Computed values

hexagonal niobium nitride (P-6m2, No. 187), point defect Zn_{N}
functional: DFT (r2SCAN)
remark: not checked against measurements
Zn impurity formation energy, referenced to bulk Zn and N2: 8.81 eV